{"compound": "H-free amorphous silicon oxycarbide with 9 at.% C (Si42C10O64 model)", "system": "reaction Si-O + H2S → Si-SH + H-O of one molecule with one Si-O bond, precursor complex at one typical site, r(Si–O) = 1.67 Å, first shell of attacked Si: 3 O + 1 C, of leaving O: 2 Si, θ(Si–O–Si) = 131°", "method": "r2SCAN+rVV10", "remark": "the glass is a bond-switching model", "d(Si–O) between the attacked and leaving atoms [Å]": 1.67, "distance of the molecule's sulfur atom from the attacked silicon atom [Å]": 7.96, "r(S_mol···H_transferred) [Å]": 1.35, "separation between the departing oxygen and the hydrogen being transferred [Å]": 6.42}
{"compound": "borosilicate glass with a 4:15 molar ratio of boron to silicon (model composition Si30B8O72)", "system": "reaction Si-O + HCl → Si-Cl + H-O of one molecule with one Si-O bond, transition state for one 1.62 Å Si–O bond chosen for a low TS energy, attacked Si bonded to 4 O, leaving O bonded to 2 Si with a bond angle of 127°", "method": "r2SCAN+rVV10", "remark": "the glass is a bond-switching model", "d(Si–O) between the attacked and leaving atoms [Å]": 1.78, "distance of the molecule's chlorine atom from the attacked silicon atom [Å]": 2.45, "r(Cl_mol···H_transferred) [Å]": 1.85, "separation between the departing oxygen and the hydrogen being transferred [Å]": 1.04}
{"compound": "organosilicate glass (SiCOH) with one methyl group to three Si (modelled as Si30C10O55H30)", "system": "reaction Si-O + CH3OH → Si-OCH3 + H-O of one molecule with one Si-O bond, at one 1.64 Å bond picked as typical, with the attacked Si bonded to 3 O and 1 C, and the leaving O to 2 Si at an angle of 132° to the bond, with the molecule beside it, before it reacts", "method": "r2SCAN+rVV10", "remark": "the glass is a bond-switching model", "d(Si–O) between the attacked and leaving atoms [Å]": 1.64, "distance of the molecule's oxygen atom from the attacked silicon atom [Å]": 5.06, "r(O_mol···H_transferred) [Å]": 0.97, "separation between the departing oxygen and the hydrogen being transferred [Å]": 4.58}
{"compound": "compacted amorphous SiO2", "system": "reaction Si-O + NH3 → Si-NH2 + H-O of one molecule with one Si-O bond, unreacted molecule beside one Si–O bond (1.65 Å, chosen for a low saddle-point energy), Si under attack 4-fold coordinated by O, leaving O 2-fold by Si at 123° to the bond", "method": "r2SCAN+rVV10", "remark": "the glass is a bond-switching model", "d(Si–O) between the attacked and leaving atoms [Å]": 1.74, "distance of the molecule's nitrogen atom from the attacked silicon atom [Å]": 1.89, "r(N_mol···H_transferred) [Å]": 1.02, "separation between the departing oxygen and the hydrogen being transferred [Å]": 2.24}